DFT results

At the r2SCAN meta-GGA level, Zr₂Se₃ (C2/m, #12) shows a density of 5.99 g/cm³, an energy above competing phases of 12 meV/atom, a cohesive energy of 5.37 eV/atom and a states at Fermi level of 0.50 per eV per atom.

According to r²SCAN+rVV10, cubic perovskite SrTaO₃ (Pm3̄m, #221) has a density of 8.08 g/cm³, an energy above competing phases of 69 meV/atom, a cohesive energy of 6.95 eV/atom and a states at Fermi level of 0.22 per eV per atom.

Measurements on Cu3V2O8 (P-1) find a density of 4.5 g/cm³ (mcbirneyite, calculated from X-ray cell). At the r²SCAN+U level, α-Cu3V2O8 (P-1) shows a density of 4.50 g/cm³ and an energy above competing phases of 6 meV/atom.

At the r²SCAN+D4 level, BiSb3Te6 (R3m) shows a density of 6.60 g/cm³ and an energy above competing phases of -2 meV/atom.